rev-vdW-DF2 predicts that adsorbed B atom on B-precovered Rh(211), precoverage 10.3 × 10¹⁴ cm⁻² (surface cell area 1.07 nm²) has a shortest boron-boron bond from adsorbate to surface of 1.71 Å and a smallest bond length between B of the adsorbate and Rh of the surface of 2.12 Å.